Computed values

* monoclinic SbTeSe (C2/m, #12), (1 0 0) surface plane, 18.8 Å thick film: HSE12s (remark: doubtful) work function Φ 5.63 eV
* monoclinic Hf4ZrC2N3 (C2/m, #12), (1 1 0) surface plane, 9.1 Å thick film: optB88-vdW work function Φ 4.18 eV
* monoclinic Y3CoTe (P2_1/m, #11), (0 1 0) surface plane, 11.6 Å thick film: HSE06 hybrid DFT work function Φ 2.81 eV
* tetragonal LaZnAs2 (P4/nmm, #129), (1 0 0) surface plane, 4.1 Å thick film: DFT (PBEsol) work function Φ 4.40 eV
* PtB, (100) film, about 8 Å thick: HSE06 hybrid DFT work function Φ 5.07 eV
* tetragonal SrCoRuGe2 (I-4m2, #119), (1 0 0) surface plane, 6.2 Å thick film: HSE06 hybrid DFT work function Φ 3.89 eV
* rhombohedral IrRh2Pt (R-3m, #166), (11-20) surface plane, 12.2 Å thick film: HSE06 hybrid DFT work function Φ 4.74 eV
* tetragonal YTi2Co2 (I4/mmm, #139), (1 0 0) surface plane, 8.2 Å thick film: r2SCAN meta-GGA work function Φ 3.74 eV
* Hf2Co2In, slab cut parallel to the (100) plane, about 7 Å thick, orientation given in the ordered crystal's axes, with manganese in place of the outermost cobalt: HSE06 hybrid DFT work function Φ 3.94 eV
* Hf6In5Sb (Cmmm), (010) surface, 19.8 Å film: AM05 work function Φ 3.57 eV
* Ti3C (Immm), (010) surface, 12.5 Å film: r2SCAN meta-GGA work function Φ 3.58 eV
* tetragonal HfMn2P2 (I4/mmm, #139), (1 0 0) surface plane, 5.7 Å thick film: r2SCAN meta-GGA work function Φ 4.35 eV
* trigonal Ni2CuIn2 (P-3m1, #164), (10-10) surface plane, 7.1 Å thick film: DFT (PBEsol) work function Φ 4.44 eV
* tetragonal CaMgGa2Al (I-4m2, #119), (1 0 0) surface plane, 10.6 Å thick film: DFT (PBEsol) work function Φ 3.94 eV
* orthorhombic ScPt2Si (Cmcm, #63), (1 1 0) surface plane, 10.3 Å thick film: r2SCAN meta-GGA work function Φ 4.99 eV
* cubic Nb2WMo (F-43m, #216), (1 1 0) surface plane, 4.5 Å thick film: DFT (PBEsol) work function Φ 4.48 eV
* monoclinic Y2FeC2 (C2/m, #12), (0 0 1) surface plane, 11.3 Å thick film: HSE12s (remark: doubtful) work function Φ 2.24 eV
* orthorhombic Ca2AlSi (Amm2, #38), (0 1 0) surface plane, 15.5 Å thick film: r2SCAN meta-GGA work function Φ 3.40 eV
* Zr2PtGe, slab cut parallel to the (010) plane, thickness: approx. 8 Å, indexing: ordered cell: r2SCAN meta-GGA work function Φ 3.86 eV
* monoclinic TaSn3SSe7 (Pm, #6), two-dimensional (2D) nanosheet, 2-layer stack: rVV10 work function Φ 5.47 eV
* MgY2Au, slab cut parallel to the (110) plane, ca. 8 Å thick: DFT (PBEsol) work function Φ 3.61 eV
* Pt4S3Se5, Sb substituting for Pt (site 3 of 4) in a sheet, 1 in 12: rev-vdW-DF2 (remark: doubtful) work function Φ 4.54 eV
* orthorhombic Ta5Mo (Cmmm, #65), (0 1 0) surface plane, 13.8 Å thick film: DFT-LDA work function Φ 5.00 eV
* monoclinic MgIrO4 (P2_1/c, #14), (0 0 1) surface plane, 10.0 Å thick film: r2SCAN meta-GGA work function Φ 5.88 eV
* hexagonal La2Ni2GeSi (P-6m2, #187), (11-20) surface plane, 8.1 Å thick film: DFT (PBEsol) work function Φ 3.72 eV
* Rb2RhCo2S4 (Fmmm), (110) surface, 7.4 Å film: r2SCAN meta-GGA work function Φ 3.84 eV
* tetragonal MoAl4 (I4/m, #87), (1 0 0) surface plane, 16.4 Å thick film: DFT (PBEsol) work function Φ 4.56 eV
* HfNb2Mo8 (C2/m), (001) surface, 6.9 Å film: DFT (PBEsol) work function Φ 3.86 eV
* TiRu2Ni3Al4, slab cut parallel to the (110) plane, ~8 Å thick, outermost Al replaced by Pt: r2SCAN meta-GGA work function Φ 5.07 eV
* Sc4CoNi3 (P4/mmm), (110) surface, 6.6 Å film: DFT (PBEsol) work function Φ 3.78 eV
* BaTiNiAs2 (I-4m2), (100) surface, 10.0 Å film: HSE06 hybrid DFT work function Φ 3.71 eV
* cubic LuB12 (Fm-3m, #225), (0 0 1) surface plane, 11.1 Å thick film: DFT (PBEsol) work function Φ 5.44 eV [measured: LuB12 (phase not stated): work function 4.3 eV (compact sample, effective value at 1900 K, thermionic emission)]